Computed values

Task: estimate the DFT (LDA) result for a (001) superlattice of anatase TiO2 and HfO2 (2 and 1 cation planes in turn, stress-free, space group C2/c, the ideal anatase cell's axes a ≤ b) (remark: the same calculation in r2SCAN+rVV10 missed its lab check).
Answer: soft-mode frequency along a 227 cm-1, soft-mode frequency along b 227 cm-1, soft-mode frequency along c 231 cm-1, soft-mode share of the ionic permittivity along a 0.13, soft-mode share of the ionic permittivity along b 0.13 and soft-mode share of the ionic permittivity along c 0.11

Q: What does DFT-PBEsol give for anatase TiO2 with 1 Zn for Ti and 2 Ta for Ti in 16 formula units (lowest arrangement found, stress-free, space group P-4m2, the ideal anatase cell's axes a ≤ b) (remark: the same calculation in r2SCAN+rVV10 missed its lab check)?
A: The soft-mode frequency along a is 93 cm-1, the soft-mode frequency along b is 93 cm-1, the soft-mode frequency along c is 315 cm-1, the soft-mode share of the ionic permittivity along a is 0.12, the soft-mode share of the ionic permittivity along b is 0.12 and the soft-mode share of the ionic permittivity along c is 0.37.